Compound  Space group  Case  Method  Remark  Result
Sr2NaKCl6  R3, No. 146  -  PBEsol+D3(BJ)  doubtful  hole effective mass mh* harmonically averaged over directions 1.924 m₀
C7H6N4Se  P-1  -  HSE06+D3(BJ)  doubtful  hole effective mass mh* harmonically averaged over directions 2.091 m₀
C28H16N2  C2/c, No. 15  under +1.2% shear between [010] and [001]  LDA  doubtful  hole effective mass mh* harmonically averaged over directions 5.197 m₀
YCa3NP2  Immm, No. 71  -  PBEsol  -  hole effective mass mh* harmonically averaged over directions 0.254 m₀
Y4S3O4  Amm2, No. 38  -  SCAN  -  hole effective mass mh* harmonically averaged over directions 0.906 m₀
Na2O  P42/mnm  -  r2SCAN  doubtful  hole effective mass mh* harmonically averaged over directions 2.252 m₀
C10H4Cl2N4Se4  P21/c, No. 14  at the lattice parameters of C10H4Cl2N4S4  r2SCAN+D3(BJ)-ATM  -  hole effective mass mh* harmonically averaged over directions 1.766 m₀
AuLa2LiO2Te2  P-4m2, No. 115  -  TM  -  hole effective mass mh* harmonically averaged over directions 0.402 m₀
RhBa3C3N3  P63/m, No. 176  under uniaxial strain of +1.6% in the [11-20] direction  mBEEF  -  hole effective mass mh* harmonically averaged over directions 1.563 m₀
C18H10Cl2O2S2  P21/c, No. 14  -  r2SCAN+D3(BJ)  -  hole effective mass mh* harmonically averaged over directions 2.914 m₀
C5H7I2N5  Pnma, No. 62  -  LDA  doubtful  hole effective mass mh* harmonically averaged over directions 4.892 m₀
C6Cl2N2S4  P21/c, No. 14  +2.4% (001) biaxial strain, out-of-plane dimension fixed  HSE06+D3  doubtful  hole effective mass mh* harmonically averaged over directions 4.594 m₀
C6H4N2O4  P21/c, No. 14  at p = 4.5 GPa  r2SCAN+D4  doubtful  hole effective mass mh* harmonically averaged over directions 2.339 m₀
AlPTe2Se2  P1  -  r2SCAN  doubtful  hole effective mass mh* harmonically averaged over directions 0.736 m₀
Cd2Cu2Cs2Se3S  Cm, No. 8  under uniaxial strain of +0.75% in the [100] direction  r2SCAN  -  hole effective mass mh* harmonically averaged over directions 1.357 m₀; E_strain 0.117 meV per atom; axial stress under uniaxial loading (tensile positive) 0.165 GPa
cesium tetrafluoroantimonate(III)  C2, No. 5  -  r2SCAN  doubtful  hole effective mass mh* harmonically averaged over directions 4.824 m₀
beta-CuCNS  R3m, No. 160  under uniaxial strain of -1.6% in the [11-20] direction  WC  -  hole effective mass mh* harmonically averaged over directions 0.763 m₀
NiAs-type magnesium telluride  -  ε_biax = +1.5% in the (0001) plane  TPSS  -  hole effective mass mh* harmonically averaged over directions 0.301 m₀; E_strain 3.694 meV per atom; average in-plane stress (σxx + σyy)/2 (tensile > 0) 1.453 GPa
Mg2C3  Pnnm  -  mTASK  doubtful  hole effective mass mh* harmonically averaged over directions 1.248 m₀
MgPb3S4  P4/mmm, No. 123  +3% (001) biaxial strain, out-of-plane dimension fixed  r2SCAN  -  hole effective mass mh* harmonically averaged over directions 0.174 m₀; E_strain 19.07 meV per atom; average in-plane stress (σxx + σyy)/2 (tensile > 0) 3.806 GPa
C4H4AlI3N2  P-1, No. 2  -  r2SCAN+rVV10  doubtful  hole effective mass mh* harmonically averaged over directions 2.091 m₀
HgCu2SiS4  I-42m, No. 121  at p = 2 GPa  r2SCAN  -  hole effective mass mh* harmonically averaged over directions 0.470 m₀
tetracyanoethylene  P21/c, No. 14  -  MVS  doubtful  hole effective mass mh* harmonically averaged over directions 2.082 m₀
Al6Si5  R-3c, No. 167  -  MVS  -  hole effective mass mh* harmonically averaged over directions 0.373 m₀